First-principles data

DFT-r2SCAN gives HfCrB2 (Amm2) a sunlight absorbed by an opaque piece of 43 %, a daylight through a 10 nm film of 22 %, a width of hyperbolic range of 0.00 eV and a mean interband ε2 from 800 to 2500 nm of 48. r2SCAN+rVV10 gives Ba2RhZnN (P21/m) a sunlight absorbed by an opaque piece of 59 %, a daylight through a 10 nm film of 40 %, a width of hyperbolic range of 0.00 eV and a mean interband ε2 from 800 to 2500 nm of 11. DFT-r2SCAN predicts that ordered Ba0.5Sr0.5CuAs (P-3m1) has a sunlight absorbed by an opaque piece of 62 %, a daylight through a 10 nm film of 30 %, a width of hyperbolic range of 0.00 eV and a mean interband ε2 from 800 to 2500 nm of 1.3. DFT-r2SCAN gives ErAgSi (P-62m) a sunlight absorbed by an opaque piece of 51 %, a daylight through a 10 nm film of 25 %, a width of hyperbolic range of 0.00 eV and a mean interband ε2 from 800 to 2500 nm of 20. DFT-r2SCAN gives Cu2S (P21) a sunlight absorbed by an opaque piece of 67 %, a daylight through a 10 nm film of 49 %, a width of hyperbolic range of 0.00 eV and a mean interband ε2 from 800 to 2500 nm of 5.6. r2SCAN+rVV10 gives BaAgS5 (C2/c) a sunlight absorbed by an opaque piece of 75 %, a daylight through a 10 nm film of 80 %, a width of hyperbolic range of 0.30 eV and a mean interband ε2 from 800 to 2500 nm of 5.9. r2SCAN+rVV10 predicts that La3C2Br3 (C2221) has a sunlight absorbed by an opaque piece of 70 %, a daylight through a 10 nm film of 49 %, a width of hyperbolic range of 0.00 eV and a mean interband ε2 from 800 to 2500 nm of 7.3. r2SCAN+rVV10 gives Tl3BiPo (P21/m) a sunlight absorbed by an opaque piece of 43 %, a daylight through a 10 nm film of 17 %, a width of hyperbolic range of 0.00 eV and a mean interband ε2 from 800 to 2500 nm of 25. DFT-r2SCAN gives Ag2BrF2 (Immm) a sunlight absorbed by an opaque piece of 58 %, a daylight through a 10 nm film of 88 %, a width of hyperbolic range of 1.78 eV and a mean interband ε2 from 800 to 2500 nm of 5.1. r2SCAN+rVV10 gives RaSrAs6 (Cm) a sunlight absorbed by an opaque piece of 64 %, a daylight through a 10 nm film of 36 %, a width of hyperbolic range of 0.00 eV and a mean interband ε2 from 800 to 2500 nm of 3.7. r2SCAN+rVV10 predicts that Hg2AuInS4 (I-42m) has a sunlight absorbed by an opaque piece of 73 %, a daylight through a 10 nm film of 55 %, a width of hyperbolic range of 0.00 eV and a mean interband ε2 from 800 to 2500 nm of 3.7. DFT-r2SCAN predicts that Sc4NBrCl4 (C2/m) has a sunlight absorbed by an opaque piece of 62 %, a daylight through a 10 nm film of 51 %, a width of hyperbolic range of 0.47 eV and a mean interband ε2 from 800 to 2500 nm of 7.0. r2SCAN+rVV10 gives La3RuI3 (P21/m) a sunlight absorbed by an opaque piece of 69 %, a daylight through a 10 nm film of 59 %, a width of hyperbolic range of 0.36 eV and a mean interband ε2 from 800 to 2500 nm of 7.4. r2SCAN+rVV10 gives BaVP (P4/nmm) a sunlight absorbed by an opaque piece of 59 %, a daylight through a 10 nm film of 43 %, a width of hyperbolic range of 0.00 eV and a mean interband ε2 from 800 to 2500 nm of 18. r2SCAN+rVV10 gives SrInAs (Pnma) a sunlight absorbed by an opaque piece of 61 %, a daylight through a 10 nm film of 27 %, a width of hyperbolic range of 0.00 eV and a mean interband ε2 from 800 to 2500 nm of 5.8. DFT-r2SCAN gives CePdAs (P63/mmc) a sunlight absorbed by an opaque piece of 53 %, a daylight through a 10 nm film of 27 %, a width of hyperbolic range of 0.00 eV and a mean interband ε2 from 800 to 2500 nm of 8.2. r2SCAN+U gives Ra2AmWO6 (Fm-3m) a sunlight absorbed by an opaque piece of 69 %, a daylight through a 10 nm film of 99 % and a mean interband ε2 from 800 to 2500 nm of 11. r2SCAN+rVV10 gives Tl2Cu2GeTe4 (Fmm2) a sunlight absorbed by an opaque piece of 58 %, a daylight through a 10 nm film of 33 %, a width of hyperbolic range of 0.00 eV and a mean interband ε2 from 800 to 2500 nm of 8.6. r2SCAN+U gives CaPd3V4O12 (R-3) a sunlight absorbed by an opaque piece of 69 %, a daylight through a 10 nm film of 58 % and a mean interband ε2 from 800 to 2500 nm of 9.3. r2SCAN+rVV10 predicts that SrSb2 (P21/m) has a sunlight absorbed by an opaque piece of 52 %, a daylight through a 10 nm film of 24 %, a width of hyperbolic range of 0.00 eV and a mean interband ε2 from 800 to 2500 nm of 15. r2SCAN+U+rVV10 predicts that Rb2LiNiCl6 (P-3m1) has a sunlight absorbed by an opaque piece of 84 %, a daylight through a 10 nm film of 97 %, a width of hyperbolic range of 0.17 eV and a mean interband ε2 from 800 to 2500 nm of 2.5. DFT-r2SCAN predicts that ScTaN2 (P63/mmc) has a sunlight absorbed by an opaque piece of 54 %, a daylight through a 10 nm film of 21 %, a width of hyperbolic range of 0.00 eV and a mean interband ε2 from 800 to 2500 nm of 5.3. DFT-r2SCAN gives ZnPd2PtO6 (Cmmm) a sunlight absorbed by an opaque piece of 56 %, a daylight through a 10 nm film of 29 %, a width of hyperbolic range of 0.00 eV and a mean interband ε2 from 800 to 2500 nm of 9.7. r2SCAN+rVV10 gives K3Tl2PaSe6 (C2/m) a sunlight absorbed by an opaque piece of 73 %, a daylight through a 10 nm film of 62 %, a width of hyperbolic range of 0.60 eV and a mean interband ε2 from 800 to 2500 nm of 2.1. r2SCAN+rVV10 gives KCuZrTe2S (Cmcm) a sunlight absorbed by an opaque piece of 66 %, a daylight through a 10 nm film of 35 %, a width of hyperbolic range of 0.00 eV and a mean interband ε2 from 800 to 2500 nm of 5.2. DFT-r2SCAN predicts that SrFeZnGa2 (P4/mmm) has a sunlight absorbed by an opaque piece of 49 %, a daylight through a 10 nm film of 20 %, a width of hyperbolic range of 0.00 eV and a mean interband ε2 from 800 to 2500 nm of 19. r2SCAN+U predicts that EuMn2O3 (P-3m1) has a sunlight absorbed by an opaque piece of 82 %, a daylight through a 10 nm film of 84 %, a width of hyperbolic range of 0.00 eV and a mean interband ε2 from 800 to 2500 nm of 4.1. r2SCAN+rVV10 gives Y8Ge3CTe4 (R-3m) a sunlight absorbed by an opaque piece of 62 %, a daylight through a 10 nm film of 43 %, a width of hyperbolic range of 0.00 eV and a mean interband ε2 from 800 to 2500 nm of 11. DFT-r2SCAN predicts that CuIrS4 (P21/c) has a sunlight absorbed by an opaque piece of 62 %, a daylight through a 10 nm film of 44 %, a width of hyperbolic range of 0.00 eV and a mean interband ε2 from 800 to 2500 nm of 9.9. DFT-r2SCAN gives SrMnAl3 (Pm-3m) a sunlight absorbed by an opaque piece of 56 %, a daylight through a 10 nm film of 23 % and a mean interband ε2 from 800 to 2500 nm of 13. DFT-r2SCAN gives Ca2MgSi2 (C2/m) a sunlight absorbed by an opaque piece of 56 %, a daylight through a 10 nm film of 25 %, a width of hyperbolic range of 0.00 eV and a mean interband ε2 from 800 to 2500 nm of 8.7. DFT-r2SCAN gives YMg2SnN (P4/mmm) a sunlight absorbed by an opaque piece of 56 %, a daylight through a 10 nm film of 26 %, a width of hyperbolic range of 0.00 eV and a mean interband ε2 from 800 to 2500 nm of 12.